Computed values

We ran PET-OMat-S (machine-learned potential) on Sr3Pd7Al2 (R-3m) (remark: without LO-TO splitting) and found that its highest optical phonon frequency at Γ is 353 cm⁻¹.

We ran HSE06 on a neutral N monovacancy (site 4 of 4) in monoclinic Hf4Zr3N7 (C2/m) (42-site supercell) and found that its D(E) averaged from about 0.4 eV below to about 0.4 eV above EF is 0.294 states/eV per atom.

We ran PBEsol on monoclinic In3Ga2As3PSb (Cm) and found that its energy of mixing ΔE_mix (reference states: In3Ga2P4Sb and In3Ga2As4Sb, both in space group R3m) is 8.746 meV/atom.

We ran LDA on neutral antisite K on the Sn sublattice (6-fold site) in rhombohedral KNaSn2Cl6 (R3) (30-site supercell) (remark: doubtful: the moment doesn't fit the electron count, so bands are partly filled on this k-mesh) and found that its net magnetic moment of the simulation cell (spin only) is 0.556 μ_B and its maximum local spin moment is 0.174 μ_B.

When Se-site Sn (site 1 of 4) in 4Hc-TaSe2 (1 of 24 replaced) is calculated with HSE06+D3(BJ), the D(E) averaged from about 0.4 eV below to about 0.4 eV above EF is 0.452 states/eV per atom.

We ran HSE06 on orthorhombic Ti5NbIr6 (Immm) and found that its D(E) averaged from about 0.4 eV below to about 0.4 eV above EF is 0.416 states/eV per atom.

When a (100)-cut slab of AgAl (film thickness ~9 Å, {110}-oriented with respect to the parent cubic axes, Sn in place of the outermost Al) is calculated with HSE06, the calculated VBM–CBM gap is 0.0 eV.

We ran PBEsol on the (101) surface of tetragonal Hf5MnFe4 (P4/mmm) (12.2 Å thick) and found that its avg. NN distance rNN is 2.614 Å, its z_max − z_min of the slab's atomic positions is 11.43 Å and its minimum interatomic distance is 2.489 Å.

When tetragonal KRb3Li4Te4 (I4mm) is calculated with HSE06, the G_Hill is 11.43 GPa, the aggregate Young's modulus Y (VRH) is 28.58 GPa, the energy of mixing ΔE_mix (reference states: RbLiTe and KLiTe, both in space group P4/nmm) is 1.940 meV/atom, the Poisson's ratio (Hill) is 0.250, the longitudinal wave speed cL in a polycrystal is 3.079 km s⁻¹ and the polycrystalline transverse sound velocity is 1.777 km s⁻¹.

When HfTi4N5 (Immm) is calculated with r2SCAN, the D(E) averaged from about 0.2 eV below to about 0.2 eV above EF is 0.402 states/eV per atom.

We ran HSE12s on the (101) surface of tetragonal Sr2Pd (I4/mcm) (12.7 Å thick) (remark: doubtful: it includes the strain energy of another functional's geometry) and found that its surface energy per unit area is 0.4 J m-2.

When monoclinic Cs8SeCl5Br2 (C2/m) (small pair separation) is calculated with r²SCAN+D3(BJ)-ATM, the net magnetic moment of the simulation cell (spin only) is 2 μ_B and the maximum local spin moment is 0.879 μ_B.